Q: What does DFT (r2SCAN) give for HgCd3STe3 [No. 156]?
A: The volume per atom is 32.7 Å^3/atom.

Task: estimate the DFT (r2SCAN) result for InGaSbP [No. 129] (remark: doubtful).
Answer: D(E) averaged from about 0.2 eV below to about 0.2 eV above EF 0.335 states/eV per atom

Task: estimate the DFT (r2SCAN) result for GaAl2N3 [P63mc] (-1% biaxial strain in the (0001) plane).
Answer: volume per atom 10.6 Å^3/atom

Task: estimate the hybrid DFT (HSE06) result for Ca2PdAgP2 [No. 187].
Answer: D(E) averaged from about 0.2 eV below to about 0.2 eV above EF 0.157 states/eV per atom

Q: What does DFT (PBEsol) give for HfMo5Ge2 [No. 115]?
A: The bulk modulus B0 is 230 GPa.

Q: What does DFT (PBEsol) give for HfZnIn2 [P4/mmm]?
A: The D(E) averaged from about 0.2 eV below to about 0.2 eV above EF is 0.319 states/eV per atom, the Hill-averaged shear modulus GH is 51.89 GPa, the polycrystalline Young's modulus (Hill) is 132.0 GPa, the elastic modulus C11 is 159.7 GPa, the elastic modulus C12 is 62.13 GPa and the elastic modulus C13 is 66.07 GPa.

Task: estimate the WC result for Zr2CSb [P63/mmc] (remark: doubtful: it includes the strain energy of another functional's geometry).
Answer: formation energy from the elements -0.91 eV/atom

Task: estimate the HISS result for Bi3S3O2 [No. 139].
Answer: calculated band gap Eg 1.11 eV

Task: estimate the PET-OMAD-S (machine-learned potential) result for HfIrRhSn [No. 119] (remark: without LO-TO splitting).
Answer: highest-frequency Γ mode without LO–TO splitting 188 1/cm

Task: estimate the DFT (LDA) result for La2GaCoO6 [No. 148].
Answer: calculated direct band gap 0.529 eV

Q: What does DFT (r2SCAN) give for BaCuGe [P63/mmc]?
A: The volume per atom is 26.0 Å^3/atom.

Task: estimate the r2SCAN+D3(BJ) result for NbSnSSe3 [No. 156].
Answer: softest optical mode frequency at q = 0 (negative if unstable) -33.71 1/cm